compound & symmetry & system & theory & ²⁷Al quadrupolar coupling constant [MHz] & N↑ − N↓ in the atom's Voronoi cell [electrons] \\
\hline
wurtzite AlN & P6$_{3}$mc & nearest-neighbor Hf$_{\mathrm{Al}}$–Y$_{\mathrm{Al}}$ pair, charge 0, spin 1/2, about C1 symmetry, nucleus: Al with 4 N at 1.85 to 1.92 Å, 3.07 Å from the atom with the most spin & DD-PBE0 on HSE06 geometries & 3.79 & 0.100 \\